First-principles data

HSE06 run on HfV2InC [P4/mmm] finished: calculated band gap = 0.0 eV